Simulation summary

Within DD-r2SCAN, Ir in an interstitial position in 4H-silicon carbide (lowest formation energy configuration for each q) (remark: not checked against measurements) is found to have a lowest principal value of the elastic dipole (positive if it expands the crystal) (charge 0) of 25.6 eV, a middle principal value of the elastic dipole (positive if it expands the crystal) (charge 0) of 29.2 eV and a highest principal value of the elastic dipole (positive if it expands the crystal) (charge 0) of 38.6 eV. The recoil ejection of GeCl from the surface of Si0.5Ge0.5(100)-(2×1), with one Cl on each dimer atom (kick along the outward normal to the group GeCl as a whole, which has 1 Ge-Ge and 2 Ge-Si bonds to the surface and whose Ge lies 2.07 Å below the highest atom, 1.22 nm² cell at 0 K) was studied in r2SCAN molecular dynamics (remark: not checked against measurements; the threshold for a recoil of one of its atoms alone could be quite different), where its threshold recoil energy equals 7.30 eV and its ratio of the threshold recoil energy to the frozen-atom removal energy equals 1.39. An O atom (bonded to 2 In and 1 Zn at 2.01 to 2.12 Å) in a-InGaZnO (In:Ga:Zn = 3:1:2) (quenched structure 5, no defects) was studied in r2SCAN with semicore states (remark: such values missed their lab check; a learned potential made the glass), where its quadrupole coupling C_Q of ¹⁷O equals 5.54 MHz. the P21/c monoclinic phase of HfO<sub>2</sub> with Lu dopants at 6.25% of cation sites and charge-neutralizing O vacancies at 1.56% of sites (fully relaxed, single Hf<sub>30</sub>Lu<sub>2</sub>O<sub>63</sub> SQS) was studied in DFT-HSE06 (remark: not checked against measurements), where its shortest edge of the pseudocubic cell equals 5.143 Å, its middle edge of the pseudocubic cell equals 5.187 Å and its longest edge of the pseudocubic cell equals 5.311 Å. a (001)-oriented SrRuO<sub>3</sub>/P4mm-PbTiO<sub>3</sub>/SrRuO<sub>3</sub> heterostructure with SrO-terminated electrodes under short-circuit boundary conditions (17 cation planes thick, ending in TiO2, cubic perovskite SrRuO3 strained to fit the film, abrupt single-domain model, with Al in place of all the outermost cations at its top interface, polarized toward the top interface) was studied in HSE06 band edges on the r2SCAN+rVV10 line-up (remark: this method missed its lab check; carriers spilled into the film in r2SCAN+rVV10, so barriers and fields reflect a pinned band edge, not the interface), where its electron barrier (interface that the polarization points away from) equals 2.57 eV, its electron barrier (interface that the polarization points toward) equals 1.58 eV, its hole barrier (interface that the polarization points away from) equals 0.33 eV and its hole barrier (interface that the polarization points toward) equals 1.32 eV. Within DFT-r2SCAN, titanium nitride in Fm-3m, #225 (compressed along the [110] axis, cell otherwise free to relax) (remark: past the first instability in r2SCAN) is found to have a volume change (at 20% compressive strain) of -10.6 %, a volume change (at 22% compressive strain) of -11.2 %, a volume change (at 23% compressive strain) of -11.2 %, a volume change (at 23.5% compressive strain) of -11.3 %, a volume change (at 24% compressive strain) of -11.1 % and a volume change (at 25.1% compressive strain) of -11.4 %. Within optB88-vdW//rev-vdW-DF2, SiHN(CH<sub>3</sub>)<sub>2</sub> on the Si-terminated C49-TiSi<sub>2</sub>(021) surface (a < c < b) (remark: the same calculation in rev-vdW-DF2 missed its lab check) is found to have a formation energy (against CH4(g), NH3(g), SiH4(g) and H2(g)) of 0.52 eV. Within LAK on r2SCAN geometries, an O atom (bonded to 2 Ga and 1 Zn at 1.83 to 2.05 Å) (the higher in coupling of 2 such) in non-crystalline Ga-Zn oxide of metal composition Ga:Zn = 1:1 (quenched structure 1, no defects) (remark: such values missed their lab check; a learned potential made the glass) is found to have a quadrupole coupling C_Q of ¹⁷O of 5.70 MHz. Hf<sub>0.5</sub>Zr<sub>0.5</sub>O<sub>2</sub> with the monoclinic P21/c structure and 6.25% cationic substitution by Ce (epitaxially strained to the (111) plane of the polar phase at +2% biaxial strain, in its own lowest-energy orientation, single Hf<sub>15</sub>Zr<sub>15</sub>Ce<sub>2</sub>O<sub>64</sub> SQS) was studied in DFT-r2SCAN (remark: not checked against measurements), where its mean static permittivity (at fixed strain) equals 21.3, its static permittivity normal to the film (at fixed strain, with its long axis at about 55° to the film's normal, its twofold axis at about 55° to the film's normal and the normal within its obtuse angle) equals 22.1, its mean optical permittivity equals 4.98, its lowest principal static permittivity (at fixed strain) equals 18.0, its middle principal static permittivity (at fixed strain) equals 22.4 and its highest principal static permittivity (at fixed strain) equals 23.4. the loss of one O atom from adsorbed CCCHCHCHCO to the Cu(111) surface, leaving CCHCHCHCC* and O* was studied in r2SCAN+rVV10//rev-vdW-DF2 (remark: the same calculation in rev-vdW-DF2 missed its lab check), where its activation barrier from the adsorbed reactant equals 0.84 eV. An O atom (bonded to 4 In; 3.91 Å from the defect) at interstitial H (charge +1; as a hydroxyl; nearest metals In at 2.4 Å, In at 2.5 Å, In at 2.6 Å, Ga at 3.1 Å and In at 3.1 Å) in a-InGaZnO (In:Ga:Zn = 3:1:1) was studied in DFT-r2SCAN (remark: such values missed their lab check; a learned potential made the glass), where its quadrupole coupling C_Q of ¹⁷O equals 1.32 MHz and its field-gradient asymmetry η equals 0.73. Within r2SCAN ΔSCF, the O atom (of those within 4 Å) whose 1s level changes most at an O vacancy holding one H (charge +1) in a-InGaZnO (In:Ga:Zn = 3:2:1) (remark: not checked against measurements; a learned potential made the glass; without the cell's charged background, about 0.2 eV higher per unit of positive charge; some sites include a lasting rearrangement of the glass) is found to have a core-level O 1s binding-energy shift (relative to its element's mean in the defect-free film, mean over 6 sites) of 0.75 eV, a core-level O 1s binding-energy shift (relative to its element's mean in the defect-free film, lowest of 6 sites) of -0.19 eV and a core-level O 1s binding-energy shift (relative to its element's mean in the defect-free film, highest of 6 sites) of 1.57 eV. Within B2GP-PLYP-D3(BJ)//ωB97X-D3(BJ), F⁺ fragment ion production via e⁻ + RhF(NH<sub>2</sub>) → Rh(NH<sub>2</sub>) + F⁺ + 2e⁻ in the gas phase (remark: not checked against measurements; a ground state's spin is unsure) is found to have a thermochemical threshold energy at 0 K of 21.55 eV. Within RPBE ΔSCF on r2SCAN+rVV10 geometries, a surface Rh atom (bonded to 9 Rh, and to Ta of the adsorbate; 0.2 Å above the adsorbate-free surface's top heavy atom) beside reacted Ta(NMe2)5 (split into C8H24N4Ta (on Rh) and C2H6N (on Rh)) on bare Rh(111) slab (adsorbed at a surface density of 1.01 × 10¹⁴ per cm²) (remark: its lab check passed, but had no case like this; other products may be lower) is found to have a core-level Rh 3d5/2 binding energy (from the Fermi level, calibrated to one measured line) of 307.10 eV and a core-level Rh 3d5/2 binding-energy shift (relative to the substrate's own line) of -0.12 eV. wurtzite GaN with Lu on 33.3% of the cation sites ((0001) film at -2% biaxial strain, one quasi-random Ga32Lu16N48 cell) was studied in r2SCAN+rVV10, where its density equals 7.833 g/cm³, its effective polar phonon frequency (perpendicular to c) equals 529 cm-1 and its effective polar phonon frequency (along c) equals 475 cm-1. the gas-phase dissociation PbF4 → PbF3 + F was studied in ωB97M-V//ωB97X-D3(BJ) (remark: not checked against measurements), where its bond dissociation energy at 0 K equals 3.05 eV.